Computed values

Within r2SCAN with HSE06 band edges + a polaron self-interaction correction, La on the Zr site (La_Zr) in zircon-type ZrSiO4 (remark: this method missed its lab check on levels) is found to have a zero-phonon line for electron capture in charge state 0 of 5.66 eV, a lattice relaxation energy for electron capture by the 0 charge state of 1.07 eV, a mean phonon energy ħω for electron capture at q = 0 of 72 meV, a lower bound on the Huang–Rhys factor S for electron capture in charge state 0 of 14.8, a classical nonradiative multiphonon (NMP) barrier for electron capture in charge state 0 of 4.91 eV and a photoluminescence linewidth at 300 K for recombination of a conduction-band electron with the defect in charge state 0 of 0.70 eV. Pb on the Cd site (Pb_Cd) in wurtzite cadmium(II) selenide (P63mc) was studied in r2SCAN+rVV10 with HSE06 band edges, where its zero-phonon line for electron capture in charge state +1 equals 0.93 eV, its lattice relaxation energy for electron capture by the +1 charge state equals 0.28 eV, its mean phonon energy ħω for electron capture at q = +1 equals 20 meV, its lower bound on the Huang–Rhys factor S for electron capture in charge state +1 equals 13.6, its classical nonradiative multiphonon (NMP) barrier for electron capture in charge state +1 equals 0.39 eV and its photoluminescence linewidth at 300 K for recombination of a conduction-band electron with the defect in charge state +1 equals 0.29 eV. Mn on the Si site (Mn_Si) in silicon carbodiimide nitride (Si2CN4) (Aea2) was studied in r2SCAN with HSE06 band edges (remark: this method missed its lab check on levels), where its ZPL position for hole capture by a center of charge -2 equals 3.39 eV, its relaxation energy for hole capture in charge state -2 equals 0.81 eV, its mean phonon energy ħω for hole capture at q = -2 equals 93 meV, its classical barrier ΔEb for non-radiative hole capture in the -2 charge state equals 2.06 eV and its spectral width of the emission at T = 300 K (h⁺ capture, initial q = -2) equals 0.66 eV. Nb on the Al site (Nb_Al) in Al2SbAs (P-4m2) (alloy with ordered site occupancies) was studied in DD-RSH-CAM, where its zero-phonon line for electron capture in charge state +1 equals 1.15 eV, its lattice relaxation energy for electron capture by the +1 charge state equals 0.14 eV, its mean phonon energy ħω for electron capture at q = +1 equals 31 meV, its lower bound on the Huang–Rhys factor S for electron capture in charge state +1 equals 4.4, its classical nonradiative multiphonon (NMP) barrier for electron capture in charge state +1 equals 1.87 eV and its photoluminescence peak energy for radiative recombination of a conduction-band electron with the defect in charge state +1 equals 1.01 eV. Within DD-RSH-CAM, a Ni interstitial defect (Ni_i) in Al7BN8 (Cm) (alloy with ordered site occupancies) (remark: a lower state may be missing; this method missed its lab check on levels) is found to have a ZPL position for hole capture by a center of charge 0 of 3.83 eV, a relaxation energy for hole capture in charge state 0 of 0.84 eV, a mean phonon energy ħω for hole capture at q = 0 of 89 meV, a lower bound on the Huang–Rhys factor S for hole capture in charge state 0 of 9.5, a classical barrier ΔEb for non-radiative hole capture in the 0 charge state of 2.64 eV and an emission peak energy for radiative hole capture in charge state 0 of 2.98 eV. Within r2SCAN with HSE06 band edges, Zr on the Zn site (Zr_Zn) in Zn7MgSe8 (F-43m) (ordered alloy, Wyckoff position 4b, coordinated by 4 Se at an average distance of 2.47 Å) is found to have a ZPL position for hole capture by a center of charge +1 of 1.43 eV, a relaxation energy for hole capture in charge state +1 of 0.36 eV, a mean phonon energy ħω for hole capture at q = +1 of 25 meV, a lower bound on the Huang–Rhys factor S for hole capture in charge state +1 of 14.8, a classical barrier ΔEb for non-radiative hole capture in the +1 charge state of 0.79 eV and a spectral width of the emission at T = 300 K (h⁺ capture, initial q = +1) of 0.33 eV. Within HSE06, Ce on the Zr site (Ce_Zr) in hafnium zirconate (HfZrO4) (P-1) (alloy with ordered site occupancies) (remark: not checked against measurements) is found to have a ZPL position for hole capture by a center of charge -1 of 3.58 eV, a relaxation energy for hole capture in charge state -1 of 1.09 eV, a mean phonon energy ħω for hole capture at q = -1 of 77 meV, a lower bound on the Huang–Rhys factor S for hole capture in charge state -1 of 14.3, a classical barrier ΔEb for non-radiative hole capture in the -1 charge state of 1.41 eV and an emission peak energy for radiative hole capture in charge state -1 of 2.48 eV. Sb on the Mg site (Sb_Mg) in CdMg3Te4 (P-43m) (alloy with ordered site occupancies) was studied in r2SCAN+rVV10 with HSE06 band edges, where its ZPL position for hole capture by a center of charge 0 equals 1.72 eV, its relaxation energy for hole capture in charge state 0 equals 0.79 eV, its mean phonon energy ħω for hole capture at q = 0 equals 11 meV, its lower bound on the Huang–Rhys factor S for hole capture in charge state 0 equals 72.0, its classical barrier ΔEb for non-radiative hole capture in the 0 charge state equals 0.27 eV and its spectral width of the emission at T = 300 K (h⁺ capture, initial q = 0) equals 0.48 eV. Within r2SCAN+rVV10 with HSE06 band edges, Au on the As site (Au_As) in arsenic(III) selenide (As2Se3) (C2/m) (at the 4i position with 3 Se nearest neighbours at 2.47 Å on average) (remark: a lower state may be missing; this method missed its lab check on levels) is found to have a zero-phonon line for electron capture in charge state 0 of 0.58 eV, a lattice relaxation energy for electron capture by the 0 charge state of 0.19 eV, a mean phonon energy ħω for electron capture at q = 0 of 19 meV, a lower bound on the Huang–Rhys factor S for electron capture in charge state 0 of 9.7, a classical nonradiative multiphonon (NMP) barrier for electron capture in charge state 0 of 0.20 eV and a photoluminescence linewidth at 300 K for recombination of a conduction-band electron with the defect in charge state 0 of 0.24 eV. Within HSE06, Ag on Y's site in rhombohedral YOF (R-3m) is found to have a zero-phonon line for electron capture in charge state -1 of 4.13 eV, a lattice relaxation energy for electron capture by the -1 charge state of 1.33 eV, a mean phonon energy ħω for electron capture at q = -1 of 58 meV, a lower bound on the Huang–Rhys factor S for electron capture in charge state -1 of 23.0, a classical nonradiative multiphonon (NMP) barrier for electron capture in charge state -1 of 1.47 eV and a photoluminescence peak energy for radiative recombination of a conduction-band electron with the defect in charge state -1 of 2.80 eV. A Mo interstitial defect (Mo_i) in AlGa3P4 (P-43m) (alloy with ordered site occupancies) was studied in DD-RSH-CAM (remark: a lower state may be missing; this method missed its lab check on levels), where its zero-phonon line for electron capture in charge state +1 equals 1.19 eV, its lattice relaxation energy for electron capture by the +1 charge state equals 0.17 eV, its mean phonon energy ħω for electron capture at q = +1 equals 32 meV, its lower bound on the Huang–Rhys factor S for electron capture in charge state +1 equals 5.2, its classical nonradiative multiphonon (NMP) barrier for electron capture in charge state +1 equals 1.59 eV and its photoluminescence peak energy for radiative recombination of a conduction-band electron with the defect in charge state +1 equals 1.03 eV. W on the Al site (W_Al) in AlGa7As8 (F-43m) (alloy with ordered site occupancies) was studied in DD-RSH-CAM, where its ZPL position for hole capture by a center of charge 0 equals 0.95 eV, its relaxation energy for hole capture in charge state 0 equals 0.18 eV, its mean phonon energy ħω for hole capture at q = 0 equals 22 meV, its lower bound on the Huang–Rhys factor S for hole capture in charge state 0 equals 8.3, its classical barrier ΔEb for non-radiative hole capture in the 0 charge state equals 0.83 eV and its emission peak energy for radiative hole capture in charge state 0 equals 0.77 eV.